r²SCAN-D4//ωB97X-D3(BJ) run on process e⁻ + RuCl2(OH) → RuCl2⁻ + OH (DEA, gas phase) (remark: not checked against measurements; a ground state's spin is unsure) finished: reaction threshold energy from thermochemistry at 0 K = 0.29 eV
ωB97M-V//ωB97X-D3(BJ) run on gas-phase dissociative electron attachment e⁻ + GeMe2Br → GeMe2⁻ + Br (remark: not checked against measurements) finished: reaction threshold energy from thermochemistry at 0 K = 1.98 eV
ωB97M-V//ωB97X-D3(BJ) run on gas-phase dissociative ionization e⁻ + ZnEt(OSiH3) → ZnEt⁺ + SiH3O + 2 e⁻ (remark: not checked against measurements) finished: reaction threshold energy from thermochemistry at 0 K = 11.58 eV
ωB97M-V//ωB97X-D3(BJ) run on the gas-phase dissociative ionization e⁻ + BH2(SiH3) → BH2 + SiH3⁺ + 2 e⁻ (remark: not checked against measurements) finished: reaction threshold energy from thermochemistry at 0 K = 11.69 eV
B2GP-PLYP-D3(BJ)//ωB97X-D3(BJ) run on gas-phase ion-pair formation e⁻ + IrCp(CO)(PMe3) → Ir(CO)(PMe3)⁺ + Cp⁻ + e⁻ (remark: not checked against measurements) finished: reaction threshold energy from thermochemistry at 0 K = 9.11 eV
ωB97M-V//ωB97X-D3(BJ) run on electron-induced heterolytic dissociation CH2FCF2 → CF2⁻ + CH2F⁺ in the gas phase, parent molecule: 1,1,2-trifluoroethyl radical (remark: not checked against measurements) finished: reaction threshold energy from thermochemistry at 0 K = 11.13 eV
B2GP-PLYP-D3(BJ)//ωB97X-D3(BJ) run on gas-phase dissociative electron attachment e⁻ + tBuBr → CH3CBr(CH2)CH3 + H⁻, parent molecule: tert-butyl bromide (remark: not checked against measurements) finished: reaction threshold energy from thermochemistry at 0 K = 3.63 eV
ωB97M-V//ωB97X-D3(BJ) run on gas-phase dissociative ionization e⁻ + CuCp(thf) → Cu(thf) + Cp⁺ + 2 e⁻, thf: tetrahydrofuran (remark: not checked against measurements) finished: reaction threshold energy from thermochemistry at 0 K = 11.45 eV
ωB97M-V//ωB97X-D3(BJ) run on the gas-phase dissociative ionization e⁻ + IrO(OH)2 → IrO(OH)⁺ + OH + 2 e⁻ (remark: not checked against measurements) finished: reaction threshold energy from thermochemistry at 0 K = 12.62 eV
r²SCAN-D4//ωB97X-D3(BJ) run on electron-induced loss of a singly charged bromine cation from gas-phase WCl2Br2 leaving neutral WCl2Br and 2 free electrons (remark: not checked against measurements) finished: reaction threshold energy from thermochemistry at 0 K = 15.26 eV
ωB97M-V//ωB97X-D3(BJ) run on polar dissociation of an isolated MoH2Cl4 molecule by electron impact to isomerized MoHCl4⁺ and H⁻ (remark: not checked against measurements; unsure, as CCSD(T) disagrees; the neutral has a lower form) finished: reaction threshold energy from thermochemistry at 0 K = 8.72 eV
r²SCAN-D4//ωB97X-D3(BJ) run on process e⁻ + SiCl(OH) → SiCl⁻ + OH (DEA, gas phase) (remark: not checked against measurements) finished: reaction threshold energy from thermochemistry at 0 K = 3.78 eV
PBE0-D3(BJ)//ωB97X-D3(BJ) run on gas-phase ion-pair formation e⁻ + InPhCl2 → InCl2⁻ + Ph⁺ + e⁻ (remark: not checked against measurements) finished: reaction threshold energy from thermochemistry at 0 K = 8.01 eV
B2GP-PLYP-D3(BJ)//ωB97X-D3(BJ) run on gas-phase dissociative ionization e⁻ + RuCp(SiH3)(CO)2 → Ru(SiH3)(CO)2 + Cp⁺ + 2 e⁻ (remark: not checked against measurements) finished: reaction threshold energy from thermochemistry at 0 K = 13.24 eV
PBE0-D3(BJ)//ωB97X-D3(BJ) run on gas-phase EI fragmentation SiHBrI + e⁻ → [SiBrI]⁺ + H + 2e⁻ (remark: not checked against measurements) finished: reaction threshold energy from thermochemistry at 0 K = 10.94 eV
B2GP-PLYP-D3(BJ)//ωB97X-D3(BJ) run on gas-phase NH3⁺ formation via e⁻ + SiF(NH3) → SiF + NH3⁺ + 2e⁻ (remark: not checked against measurements) finished: reaction threshold energy from thermochemistry at 0 K = 10.79 eV
B2GP-PLYP-D3(BJ)//ωB97X-D3(BJ) run on the gas-phase dissociative ionization e⁻ + MgHCl → MgH⁺ + Cl + 2 e⁻ (remark: not checked against measurements) finished: reaction threshold energy from thermochemistry at 0 K = 11.80 eV
r²SCAN-D4//ωB97X-D3(BJ) run on the gas-phase dissociative electron attachment e⁻ + AlMe3(C2H4) → AlMe2(C2H4)⁻ + CH3 (remark: not checked against measurements) finished: reaction threshold energy from thermochemistry at 0 K = 1.20 eV
B2GP-PLYP-D3(BJ)//ωB97X-D3(BJ) run on the gas-phase ion-pair formation e⁻ + PH2(NHtBu) → PH(NHtBu)⁺ + H⁻ + e⁻ (remark: not checked against measurements) finished: reaction threshold energy from thermochemistry at 0 K = 9.16 eV
B2GP-PLYP-D3(BJ)//ωB97X-D3(BJ) run on gas-phase dissociative ionization e⁻ + HfCpCl3 → HfCpCl2⁺ + Cl + 2 e⁻ (remark: not checked against measurements) finished: reaction threshold energy from thermochemistry at 0 K = 11.82 eV
ωB97M-V//ωB97X-D3(BJ) run on gas-phase EI fragmentation ZrF4(NH3) + e⁻ → [ZrF3(NH3)]⁺ + F + 2e⁻ (remark: not checked against measurements) finished: reaction threshold energy from thermochemistry at 0 K = 12.74 eV
CCSD(T)//ωB97X-D3(BJ) run on gas-phase dissociative ionization e⁻ + AlMe2(NSi2H6) → AlMe2⁺ + NSi2H6 + 2 e⁻ (remark: not checked against measurements) finished: reaction threshold energy from thermochemistry at 0 K = 11.23 eV
CCSD(T)//ωB97X-D3(BJ) run on POCl + O⁻ channel of DEA to gaseous PO2Cl (remark: not checked against measurements) finished: reaction threshold energy from thermochemistry at 0 K = 3.45 eV
CCSD(T)//ωB97X-D3(BJ) run on electron-induced dipolar dissociation of gaseous MoF5(OH) into MoF5⁺ and OH⁻ (remark: not checked against measurements; some of this molecule's thresholds have a large triples correction) finished: reaction threshold energy from thermochemistry at 0 K = 11.19 eV
PBE0-D3(BJ)//ωB97X-D3(BJ) run on electron-induced heterolytic dissociation GaCl2(AsH3) → GaCl2⁻ + AsH3⁺ in the gas phase (remark: not checked against measurements) finished: reaction threshold energy from thermochemistry at 0 K = 7.12 eV
PBE0-D3(BJ)//ωB97X-D3(BJ) run on gas-phase dissociative electron attachment e⁻ + HfCp2Cl → HfCp2 + Cl⁻ (remark: not checked against measurements; a ground state's spin is unsure) finished: reaction threshold energy from thermochemistry at 0 K = 1.85 eV
r²SCAN-D4//ωB97X-D3(BJ) run on gas-phase dissociative electron attachment e⁻ + 4-CF3C6H4NH2 → C7H4F3⁻ (SMILES FC(F)(F)c1cc[c]cc1) + NH2, parent molecule: 4-(trifluoromethyl)aniline (remark: not checked against measurements) finished: reaction threshold energy from thermochemistry at 0 K = 2.92 eV
PBE0-D3(BJ)//ωB97X-D3(BJ) run on process AgBr(g) + e⁻ → Ag(g) + Br⁺(g) + 2e⁻ (remark: not checked against measurements; includes a large, rough spin-orbit shift) finished: reaction threshold energy from thermochemistry at 0 K = 14.50 eV
r²SCAN-D4//ωB97X-D3(BJ) run on gas-phase EI fragmentation IrCl2Br + e⁻ → [IrCl2]⁺ + Br + 2e⁻ (remark: not checked against measurements) finished: reaction threshold energy from thermochemistry at 0 K = 12.01 eV
PBE0-D3(BJ)//ωB97X-D3(BJ) run on gas-phase dissociative ionization e⁻ + Si(iPr)Cl3 → Si(iPr)Cl2⁺ + Cl + 2 e⁻ (remark: not checked against measurements) finished: reaction threshold energy from thermochemistry at 0 K = 11.83 eV
CCSD(T)//ωB97X-D3(BJ) run on CCl2Br + Br⁻ channel of DEA to gaseous CCl2Br2 (remark: not checked against measurements) finished: reaction threshold energy from thermochemistry at 0 K = -1.00 eV
CCSD(T)//ωB97X-D3(BJ) run on dissociative electron attachment to gas-phase RuHCl2 yielding RuCl2⁻ + H (remark: not checked against measurements) finished: reaction threshold energy from thermochemistry at 0 K = -0.36 eV